{"formula": "Ag2YBiS4", "sg": "P3m1", "xc": "PBE", "mh* along the heaviest direction [m_e]": 2.48, "valence-band DOS effective mass [m_e]": 5.43, "VB1–VB2 splitting at the VBM [eV]": 0.48, "smallest energy separation to the next band among states near the valence band maximum [eV]": 0.22, "hole Fermi surface complexity factor": 7.6}